1. (O2)_i in amorphous In–Ga–Zn–O (In:Ga:Zn = 1:3:2), charge -2, as a peroxide ion, with O bonded to Ga at 1.99 Å, Zn at 2.01 Å, Zn at 2.32 Å, and O bonded to Zn at 2.06 Å, Ga at 2.07 Å: r2SCAN meta-GGA (remark: a learned potential made the glass) r(O–O) 1.485 Å, largest harmonic vibrational wavenumber with only the defect atoms free to move 861 cm⁻¹, average net Bader charge on that O -0.72 e
2. interstitial O in amorphous In-Ga-Zn oxide (In:Ga:Zn = 3:1:1), charge 0, as a peroxide ion, with O bonded to In at 2.26 Å, In at 2.29 Å, In at 2.31 Å, and O bonded to In at 2.27 Å, In at 2.28 Å: r2SCAN meta-GGA (remark: a learned potential made the glass) r(O–O) 1.490 Å, largest harmonic vibrational wavenumber with only the defect atoms free to move 835 cm⁻¹, average net Bader charge on that O -0.71 e
3. oxygen interstitial (O_i) in a-InGaZnO4 quenched at a rate of 3 K/ps, charge 0, as a peroxide ion, with O bonded to Ga at 1.98 Å, In at 2.13 Å, and O bonded to Zn at 2.01 Å, In at 2.23 Å: r2SCAN meta-GGA (remark: a learned potential made the glass) r(O–O) 1.485 Å, largest harmonic vibrational wavenumber with only the defect atoms free to move 876 cm⁻¹, average net Bader charge on that O -0.72 e
4. an interstitial O2 molecule in amorphous In-Zn oxide (In:Zn = 1:1), charge -2, as a peroxide ion, with O bonded to Zn at 1.98 Å, In at 2.13 Å, and O bonded to Zn at 2.17 Å, In at 2.21 Å, Zn at 2.35 Å: r2SCAN meta-GGA (remark: a learned potential made the glass) r(O–O) 1.486 Å, largest harmonic vibrational wavenumber with only the defect atoms free to move 867 cm⁻¹, average net Bader charge on that O -0.73 e